We ran HLE17 on Au2MoO4 [#227] (remark: doubtful) and found that its CBM effective mass is 4.32 m_0. When PbTe (lead telluride) [#194] is calculated with GGA-PBEsol, the frequency of the lowest Γ-point optical mode (negative values denote imaginary frequencies) is 24.00 1/cm. We ran LDA on a two-dimensional crystal of AgSb2BiSe6 (remark: doubtful) and found that its electron affinity (EA) is 5.0 eV. We ran r2SCAN+D3(BJ) on Al6Se5S [#156] (+3% biaxial strain in the (0001) plane) and found that its directionally averaged hole effective mass (harmonic mean) is 0.499 m_0, its strain energy is 16.19 meV/atom and its ⟨σ∥⟩ (tension positive) is 3.433 GPa. We ran r2SCAN+rVV10 on Hf2WS5Te [#156] and found that its Voigt–Reuss–Hill shear modulus is 26.73 GPa, its VRH-averaged elastic modulus E is 65.23 GPa, its elastic modulus C11 is 129.4 GPa, its elastic modulus C12 is 26.90 GPa, its elastic modulus C13 is 12.39 GPa and its elastic modulus C33 is 42.08 GPa. We ran HSE06 on Sr3In3Ge2NbO14 [P321] and found that its calculated Eg^dir is 4.412 eV. When HfTa3Mo4 [P4/mmm] is calculated with PET-OMat-S (machine-learned potential), the E_f is -0.1 eV/atom. When GdWO4 [#65] is calculated with r²SCAN, the mean atomic volume is 13 Å^3/atom.